Q: What does DFT-r2SCAN give for CaCd2Cl6 (space group C2/m)?
A: The bulk elastic modulus is 14 GPa.

Task: estimate the DFT-r2SCAN result for Li5N (space group C2/m) (ISPIN = 1).
Answer: E_form -0.23 eV atom⁻¹

Q: What does DFT-r2SCAN give for the (011) surface of Al2V2O7 (space group P-1)?
A: The surface energy σ is 1.01 J/m2.

Q: What does r2SCAN+U give for LiFeGeO4 (space group Pc)?
A: The E_form is -1.90 eV atom⁻¹.

Task: estimate the DFT-r2SCAN result for BaIr2O5 (space group P-1).
Answer: mean atomic volume 15.2 Å3/atom

Task: estimate the r2SCAN+rVV10 result for Sc2GeS5 (space group Pmmn).
Answer: ρ_calc 3.13 g/cc, signed distance to the hull of all other phases (positive above) 28 meV atom⁻¹ and cohesive energy per atom 4.99 eV atom⁻¹

Q: What does DFT-r2SCAN give for BaCuAlAs2 (space group I-4m2)?
A: The E_form is -0.82 eV atom⁻¹.

Task: estimate the DFT-r2SCAN result for Co2Rh3 (space group P-3m1).
Answer: elastic shear modulus 112 GPa and E 290 GPa